Crystal, Symmetry, Case, Theory, Result
NiInSn, Ima2, on the lattice of AgInSn, PBEsol, lowest q = 0 optical phonon frequency ν_opt (minus sign if imaginary) 39.57 cm^-1
CaF2-type CrO₂, -, -, r2SCAN+SOC, theoretical energy gap 0.43 eV